DFT results

Within B3LYP-D4/C-PCM with no outer waters, [Y(SO₄)(H₂O)₇]+ (solvent: water) (square antiprismatic, singlet, ligand bound by 1 sulfuryl O; ligand, in any protonation state: sulfate) is found to have a bond length from Y to the ligand's sulfuryl O of 2.291 Å, a min. Y–water bond length of 2.398 Å and a largest Y–O_w bond distance of 2.443 Å.